Relaxed structures from a DFT study of Mn at the coincidence interface of Ru(0001) with TiN(001)

They can include metastable forms and reference structures, such as a clean host or a free molecule. Learned potentials proposed many of the starting structures, and made any amorphous part.

A slab (MnN44Ru95Ti44, net moment 2.8 μB), relaxed in r2SCAN with the first 38 atoms held:
184
Lattice="-2.7043 9.368 0 -10.8172 0 0 0 0 32.19" pbc="T T F"
N -4.201 0.799 12.841
Ti -6.295 1.341 12.812
Ti -3.885 2.95 12.849
N -5.932 3.42 12.803
Ti -7.97 3.885 12.824
Ti -5.561 5.494 12.841
N -7.658 6.037 12.838
N -5.207 7.596 12.832
Ti -7.274 8.098 12.827
N -9.36 8.602 12.834
Ti -2.168 0.465 12.855
N -8.354 1.766 12.853
N -1.807 2.53 12.89
N -10.05 4.297 12.887
Ti -1.456 4.745 12.945
N -3.506 5.061 12.86
Ti -9.691 6.379 12.852
N -11.797 6.827 12.91
Ti -3.165 7.312 12.892
Ti -11.395 8.887 12.901
N -2.778 9.357 12.914
Ti -10.409 2.086 12.95
Ru -7.976 2.171 14.945
Ru -5.228 7.061 14.946
Ru -3.906 0.036 14.987
Ru -2.406 2.287 15.001
Ru -9.383 4.516 14.982
Ru -3.836 4.66 14.959
Ru -7.951 6.779 14.987
Ru -9.302 9.159 14.955
Ru -5.298 2.245 15.125
Ru -6.622 4.506 15.125
Ru -3.728 9.281 15.093
Ru -10.725 6.883 15.151
Ru -2.468 6.917 15.277
Ru -12.013 9.252 15.31
Ru -10.657 2.24 15.373
Ru -11.979 4.565 15.367
N -2.115 0.435 6.515
N -6.299 1.291 6.501
N -10.48 2.143 6.517
N -3.835 2.99 6.509
N -8.022 3.846 6.506
N -1.379 4.693 6.519
N -5.558 5.546 6.503
N -9.743 6.4 6.513
N -3.098 7.246 6.519
N -7.281 8.103 6.5
N -11.464 8.957 6.518
Ti -0.027 0.014 6.683
Ti -4.201 0.861 6.661
Ti -8.397 1.717 6.673
Ti -1.742 2.568 6.682
Ti -5.929 3.416 6.654
Ti -10.115 4.268 6.68
Ti -3.461 5.12 6.675
Ti -7.658 5.972 6.66
Ti -11.83 6.824 6.682
Ti -5.184 7.673 6.667
Ti -9.377 8.531 6.667
N -4.208 0.862 8.631
Ti -6.301 1.291 8.648
N -8.392 1.713 8.649
N -5.929 3.417 8.622
Ti -5.556 5.543 8.647
N -7.65 5.973 8.63
N -5.189 7.675 8.641
Ti -7.28 8.101 8.647
N -9.373 8.527 8.639
N -0.027 0.013 8.661
Ti -2.117 0.437 8.664
Ti -10.48 2.137 8.674
N -1.746 2.568 8.663
Ti -3.837 2.988 8.655
Ti -8.021 3.849 8.653
N -10.112 4.268 8.662
Ti -1.377 4.698 8.675
N -3.466 5.122 8.652
Ti -9.741 6.399 8.661
N -11.831 6.823 8.658
Ti -3.099 7.255 8.672
Ti -11.465 8.949 8.671
Ti -4.198 0.841 10.708
Ti -8.397 1.725 10.735
Ti -5.926 3.421 10.7
Ti -3.467 5.106 10.74
Ti -7.655 5.996 10.706
Ti -5.185 7.648 10.724
Ti -9.379 8.552 10.721
Ti -0.029 0.018 10.755
N -2.116 0.432 10.781
N -6.298 1.293 10.754
N -10.481 2.142 10.817
Ti -1.742 2.576 10.769
N -3.837 2.981 10.77
N -8.021 3.853 10.761
Ti -10.118 4.257 10.772
N -1.377 4.692 10.818
N -5.56 5.541 10.761
N -9.742 6.402 10.78
Ti -11.83 6.813 10.754
N -3.097 7.245 10.8
N -7.282 8.102 10.755
N -11.467 8.955 10.802
Ru -6.582 7.726 17.115
Ru -7.892 0.668 17.225
Ru -5.224 0.675 17.15
Ru -2.514 0.671 17.177
Ru -6.585 2.996 17.206
Ru -3.873 3.026 17.187
Ru -7.925 5.33 17.176
Ru -5.228 5.385 17.164
Ru -9.263 7.672 17.16
Ru -3.893 7.698 17.21
Ru -9.244 3.029 17.273
Ru -10.595 5.373 17.298
Ru -2.546 5.356 17.315
Ru -11.973 7.712 17.338
Ru -10.641 0.678 17.353
Ru -1.2 3.008 17.351
Ru -5.222 2.23 19.332
Ru -6.57 4.578 19.331
Ru -3.9 4.572 19.341
Ru -7.918 6.918 19.322
Ru -5.242 6.921 19.337
Ru -9.265 9.248 19.331
Ru -6.58 9.257 19.32
Ru -10.62 2.249 19.399
Ru -7.919 2.227 19.357
Ru -2.55 2.22 19.364
Ru -11.983 4.591 19.392
Ru -9.265 4.578 19.368
Ru -10.614 6.924 19.386
Ru -2.536 6.925 19.383
Ru -11.966 9.272 19.395
Ru -3.9 9.255 19.363
Ru -10.637 0.671 21.509
Ru -7.917 0.67 21.511
Ru -5.221 0.673 21.475
Ru -2.527 0.678 21.509
Ru -9.275 3.017 21.525
Ru -6.57 3.018 21.486
Ru -3.877 3.018 21.499
Ru -1.177 3.013 21.498
Ru -10.627 5.358 21.516
Ru -7.92 5.361 21.486
Ru -5.228 5.362 21.491
Ru -2.53 5.358 21.516
Ru -11.981 7.697 21.513
Ru -9.272 7.699 21.498
Ru -6.574 7.701 21.486
Ru -3.883 7.701 21.496
Ru -10.631 2.237 23.645
Ru -7.921 2.229 23.632
Ru -5.229 2.228 23.644
Ru -2.525 2.239 23.649
Ru -12.003 4.585 23.635
Ru -9.268 4.578 23.641
Ru -6.581 4.575 23.641
Ru -3.864 4.583 23.624
Ru -7.925 6.921 23.638
Ru -5.225 6.915 23.648
Ru -2.526 6.904 23.633
Ru -11.984 9.267 23.645
Ru -9.273 9.259 23.638
Ru -6.581 9.257 23.637
Ru -3.878 9.264 23.642
Ru -10.63 6.917 23.652
Ru -7.93 0.65 25.687
Ru -10.641 0.682 25.68
Ru -5.212 0.683 25.685
Ru -2.517 0.663 25.693
Ru -9.28 3.014 25.684
Ru -6.57 3.02 25.681
Ru -3.907 2.984 25.689
Ru -1.14 2.983 25.686
Ru -5.259 5.341 25.687
Ru -10.597 5.352 25.686
Ru -7.925 5.36 25.686
Ru -11.956 7.732 25.685
Ru -9.288 7.691 25.694
Ru -6.565 7.697 25.693
Ru -3.895 7.735 25.686
Mn -2.52 5.357 25.886

A slab (MnN44Ru95Ti44, net moment 1.8 μB), relaxed in r2SCAN with the first 38 atoms held:
184
Lattice="-2.7043 9.368 0 -10.8172 0 0 0 0 32.19" pbc="T T F"
N -4.201 0.799 12.841
Ti -6.295 1.341 12.812
Ti -3.885 2.95 12.849
N -5.932 3.42 12.803
Ti -7.97 3.885 12.824
Ti -5.561 5.494 12.841
N -7.658 6.037 12.838
N -5.207 7.596 12.832
Ti -7.274 8.098 12.827
N -9.36 8.602 12.834
Ti -2.168 0.465 12.855
N -8.354 1.766 12.853
N -1.807 2.53 12.89
N -10.05 4.297 12.887
Ti -1.456 4.745 12.945
N -3.506 5.061 12.86
Ti -9.691 6.379 12.852
N -11.797 6.827 12.91
Ti -3.165 7.312 12.892
Ti -11.395 8.887 12.901
N -2.778 9.357 12.914
Ti -10.409 2.086 12.95
Ru -7.976 2.171 14.945
Ru -5.228 7.061 14.946
Ru -3.906 0.036 14.987
Ru -2.406 2.287 15.001
Ru -9.383 4.516 14.982
Ru -3.836 4.66 14.959
Ru -7.951 6.779 14.987
Ru -9.302 9.159 14.955
Ru -5.298 2.245 15.125
Ru -6.622 4.506 15.125
Ru -3.728 9.281 15.093
Ru -10.725 6.883 15.151
Ru -2.468 6.917 15.277
Ru -12.013 9.252 15.31
Ru -10.657 2.24 15.373
Ru -11.979 4.565 15.367
N -2.116 0.433 6.516
N -6.3 1.289 6.502
N -10.48 2.141 6.518
N -3.836 2.988 6.51
N -8.023 3.843 6.506
N -1.38 4.691 6.519
N -5.559 5.543 6.503
N -9.744 6.397 6.513
N -3.099 7.244 6.519
N -7.282 8.101 6.501
N -11.465 8.954 6.518
Ti -0.028 0.011 6.684
Ti -4.201 0.858 6.661
Ti -8.398 1.715 6.674
Ti -1.743 2.567 6.682
Ti -5.929 3.413 6.654
Ti -10.115 4.266 6.681
Ti -3.462 5.117 6.676
Ti -7.659 5.97 6.661
Ti -11.831 6.82 6.683
Ti -5.185 7.67 6.668
Ti -9.379 8.529 6.667
N -4.208 0.86 8.631
Ti -6.301 1.289 8.649
N -8.392 1.712 8.649
N -5.929 3.415 8.622
Ti -5.557 5.541 8.648
N -7.65 5.971 8.631
N -5.19 7.673 8.641
Ti -7.281 8.099 8.648
N -9.374 8.526 8.639
N -0.028 0.011 8.661
Ti -2.118 0.435 8.664
Ti -10.481 2.135 8.674
N -1.746 2.567 8.664
Ti -3.837 2.985 8.656
Ti -8.022 3.847 8.653
N -10.112 4.266 8.662
Ti -1.378 4.696 8.677
N -3.466 5.12 8.652
Ti -9.742 6.397 8.662
N -11.831 6.821 8.659
Ti -3.099 7.253 8.673
Ti -11.465 8.947 8.671
Ti -4.198 0.84 10.709
Ti -8.398 1.724 10.736
Ti -5.926 3.42 10.7
Ti -3.467 5.105 10.739
Ti -7.655 5.994 10.707
Ti -5.185 7.647 10.725
Ti -9.379 8.551 10.721
Ti -0.029 0.017 10.756
N -2.116 0.431 10.781
N -6.299 1.292 10.754
N -10.481 2.141 10.818
Ti -1.742 2.575 10.769
N -3.837 2.98 10.771
N -8.021 3.852 10.761
Ti -10.118 4.256 10.772
N -1.377 4.691 10.819
N -5.56 5.54 10.761
N -9.743 6.401 10.78
Ti -11.831 6.812 10.754
N -3.097 7.244 10.8
N -7.282 8.101 10.755
N -11.467 8.954 10.802
Ru -5.225 0.674 17.15
Ru -6.585 7.726 17.114
Ru -7.893 0.667 17.227
Ru -2.515 0.67 17.173
Ru -6.586 2.998 17.206
Ru -3.876 3.025 17.188
Ru -7.926 5.328 17.176
Ru -5.228 5.385 17.166
Ru -9.263 7.673 17.165
Ru -3.891 7.699 17.217
Ru -9.247 3.029 17.279
Ru -10.594 5.372 17.298
Ru -2.551 5.353 17.301
Ru -11.975 7.714 17.34
Ru -10.639 0.679 17.357
Ru -1.2 3.007 17.351
Ru -5.223 2.231 19.332
Ru -6.57 4.579 19.334
Ru -3.901 4.571 19.34
Ru -7.918 6.918 19.323
Ru -5.244 6.922 19.326
Ru -9.263 9.25 19.33
Ru -6.582 9.257 19.317
Ru -7.919 2.228 19.355
Ru -2.553 2.221 19.354
Ru -10.622 2.251 19.4
Ru -11.984 4.591 19.388
Ru -9.267 4.577 19.372
Ru -10.614 6.923 19.376
Ru -2.538 6.922 19.378
Ru -11.969 9.271 19.411
Ru -3.9 9.255 19.362
Ru -10.635 0.669 21.5
Ru -7.919 0.673 21.502
Ru -5.221 0.675 21.478
Ru -2.527 0.677 21.505
Ru -9.275 3.013 21.526
Ru -6.571 3.016 21.484
Ru -3.877 3.019 21.506
Ru -1.178 3.014 21.502
Ru -10.631 5.358 21.519
Ru -7.92 5.361 21.488
Ru -5.229 5.362 21.497
Ru -2.528 5.357 21.5
Ru -11.984 7.699 21.504
Ru -9.272 7.703 21.492
Ru -6.578 7.703 21.481
Ru -3.879 7.703 21.498
Ru -10.633 2.239 23.65
Ru -7.926 2.24 23.641
Ru -5.227 2.233 23.646
Ru -2.524 2.235 23.647
Ru -9.28 4.585 23.643
Ru -6.581 4.566 23.643
Ru -3.873 4.582 23.642
Ru -10.625 6.925 23.643
Ru -7.927 6.921 23.636
Ru -5.229 6.918 23.636
Ru -2.529 6.92 23.647
Ru -9.274 9.256 23.638
Ru -6.582 9.258 23.64
Ru -3.881 9.257 23.645
Ru -11.986 4.571 23.653
Mn -11.983 9.264 23.659
Ru -10.624 0.664 25.678
Ru -7.935 0.666 25.679
Ru -5.223 0.672 25.685
Ru -2.526 0.673 25.688
Ru -9.282 3.027 25.68
Ru -6.574 3.011 25.688
Ru -3.877 3.023 25.691
Ru -1.166 3.003 25.69
Ru -10.636 5.365 25.69
Ru -7.923 5.36 25.687
Ru -5.236 5.353 25.686
Ru -2.515 5.359 25.685
Ru -11.985 7.706 25.679
Ru -9.271 7.694 25.677
Ru -6.575 7.689 25.688
Ru -3.883 7.698 25.676

A slab (MnN44Ru96Ti44, net moment 4.4 μB), relaxed in r2SCAN with the first 38 atoms held:
185
Lattice="-2.7043 9.368 0 -10.8172 0 0 0 0 32.19" pbc="T T F"
N -4.201 0.799 12.841
Ti -6.295 1.341 12.812
Ti -3.885 2.95 12.849
N -5.932 3.42 12.803
Ti -7.97 3.885 12.824
Ti -5.561 5.494 12.841
N -7.658 6.037 12.838
N -5.207 7.596 12.832
Ti -7.274 8.098 12.827
N -9.36 8.602 12.834
Ti -2.168 0.465 12.855
N -8.354 1.766 12.853
N -1.807 2.53 12.89
N -10.05 4.297 12.887
Ti -1.456 4.745 12.945
N -3.506 5.061 12.86
Ti -9.691 6.379 12.852
N -11.797 6.827 12.91
Ti -3.165 7.312 12.892
Ti -11.395 8.887 12.901
N -2.778 9.357 12.914
Ti -10.409 2.086 12.95
Ru -7.976 2.171 14.945
Ru -5.228 7.061 14.946
Ru -3.906 0.036 14.987
Ru -2.406 2.287 15.001
Ru -9.383 4.516 14.982
Ru -3.836 4.66 14.959
Ru -7.951 6.779 14.987
Ru -9.302 9.159 14.955
Ru -5.298 2.245 15.125
Ru -6.622 4.506 15.125
Ru -3.728 9.281 15.093
Ru -10.725 6.883 15.151
Ru -2.468 6.917 15.277
Ru -12.013 9.252 15.31
Ru -10.657 2.24 15.373
Ru -11.979 4.565 15.367
Mn -7.275 8.108 4.544
N -2.096 0.45 6.533
N -6.313 1.312 6.524
N -10.482 2.144 6.527
N -3.834 2.989 6.51
N -8.024 3.845 6.507
N -1.377 4.69 6.529
N -5.545 5.524 6.525
N -9.762 6.384 6.53
N -3.096 7.241 6.521
N -7.282 8.101 6.513
N -11.467 8.96 6.52
Ti -4.202 0.938 6.625
Ti -7.657 5.895 6.627
Ti -5.118 7.642 6.63
Ti -9.444 8.559 6.63
Ti -0.017 0.035 6.684
Ti -8.393 1.742 6.679
Ti -1.728 2.566 6.687
Ti -5.93 3.416 6.663
Ti -10.13 4.269 6.685
Ti -3.466 5.093 6.681
Ti -11.842 6.8 6.683
N -4.209 0.861 8.623
N -5.929 3.417 8.628
N -7.649 5.972 8.623
N -5.188 7.673 8.632
Ti -7.281 8.101 8.588
N -9.375 8.528 8.63
N -0.028 0.014 8.663
Ti -2.131 0.419 8.657
Ti -6.297 1.271 8.652
N -8.392 1.714 8.653
Ti -10.483 2.133 8.684
N -1.744 2.566 8.668
Ti -3.832 2.98 8.666
Ti -8.028 3.854 8.663
N -10.114 4.269 8.667
Ti -1.375 4.701 8.686
N -3.466 5.12 8.656
Ti -5.56 5.562 8.652
Ti -9.729 6.415 8.654
N -11.83 6.821 8.661
Ti -3.096 7.26 8.674
Ti -11.467 8.943 8.673
Ti -4.199 0.839 10.711
Ti -8.395 1.726 10.736
Ti -5.926 3.42 10.702
Ti -3.47 5.104 10.74
Ti -7.654 5.996 10.709
Ti -5.187 7.649 10.728
N -7.282 8.102 10.746
Ti -9.376 8.55 10.724
Ti -0.029 0.019 10.757
N -2.117 0.432 10.78
N -6.298 1.295 10.755
N -10.481 2.142 10.821
Ti -1.743 2.576 10.771
N -3.838 2.978 10.772
N -8.02 3.855 10.763
Ti -10.117 4.257 10.774
N -1.377 4.691 10.822
N -5.56 5.539 10.762
N -9.742 6.401 10.779
Ti -11.831 6.811 10.755
N -3.099 7.245 10.799
N -11.465 8.955 10.801
Ru -6.585 7.727 17.115
Ru -7.893 0.668 17.226
Ru -5.226 0.674 17.15
Ru -2.515 0.671 17.175
Ru -6.586 2.997 17.206
Ru -3.876 3.025 17.189
Ru -7.926 5.328 17.175
Ru -5.229 5.385 17.167
Ru -9.263 7.672 17.159
Ru -3.892 7.699 17.211
Ru -9.245 3.03 17.275
Ru -10.596 5.374 17.3
Ru -2.55 5.353 17.304
Ru -11.974 7.712 17.338
Ru -10.642 0.678 17.355
Ru -1.2 3.008 17.352
Ru -5.225 2.231 19.335
Ru -6.571 4.578 19.334
Ru -3.902 4.571 19.341
Ru -7.919 6.918 19.322
Ru -5.245 6.922 19.325
Ru -9.267 9.25 19.332
Ru -6.583 9.258 19.319
Ru -7.92 2.227 19.357
Ru -2.553 2.221 19.355
Ru -10.623 2.25 19.401
Ru -11.984 4.591 19.391
Ru -9.269 4.578 19.371
Ru -10.617 6.924 19.379
Ru -2.537 6.925 19.381
Ru -11.97 9.272 19.397
Ru -3.899 9.254 19.364
Ru -10.639 0.672 21.511
Ru -7.92 0.673 21.514
Ru -5.223 0.674 21.478
Ru -2.528 0.676 21.505
Ru -9.276 3.016 21.526
Ru -6.573 3.018 21.485
Ru -3.878 3.02 21.505
Ru -1.179 3.014 21.503
Ru -10.63 5.359 21.522
Ru -7.922 5.362 21.488
Ru -5.229 5.363 21.496
Ru -2.531 5.358 21.501
Ru -11.984 7.698 21.518
Ru -9.27 7.701 21.493
Ru -6.579 7.703 21.482
Ru -3.882 7.702 21.499
Ru -10.636 2.237 23.65
Ru -7.923 2.236 23.641
Ru -5.228 2.232 23.643
Ru -2.527 2.235 23.645
Ru -11.989 4.577 23.65
Ru -9.276 4.579 23.644
Ru -6.578 4.577 23.644
Ru -3.878 4.578 23.64
Ru -10.629 6.922 23.646
Ru -7.928 6.92 23.639
Ru -5.23 6.919 23.638
Ru -2.527 6.92 23.648
Ru -11.985 9.263 23.647
Ru -9.277 9.261 23.639
Ru -6.582 9.258 23.637
Ru -3.879 9.261 23.645
Ru -10.632 0.67 25.685
Ru -7.927 0.672 25.688
Ru -5.222 0.672 25.686
Ru -2.528 0.675 25.687
Ru -9.282 3.016 25.69
Ru -6.574 3.015 25.686
Ru -3.879 3.014 25.688
Ru -1.168 3.013 25.686
Ru -10.636 5.358 25.689
Ru -7.925 5.357 25.687
Ru -5.23 5.355 25.688
Ru -2.52 5.359 25.685
Ru -11.986 7.696 25.686
Ru -9.278 7.697 25.687
Ru -6.577 7.697 25.686
Ru -3.877 7.702 25.685
